Computed values

HfTiO4 (space group Pmmn), at 2 GPa
functional: LAK
theoretical direct band gap: 2.863 eV